First-principles data

We ran DFT (r2SCAN) on HfTi4C2N3 in R3m and found that its cell parameter a is 3.077 Å, its cell parameter along the c axis is 37.47 Å, its density is 7.070 g/cm³, its mean nearest-neighbour distance is 2.154 Å, its distance from titanium to the closest atom in its first coordination shell is 2.127 Å and its longest Ti–neighbour distance in the first coordination sphere is 2.191 Å.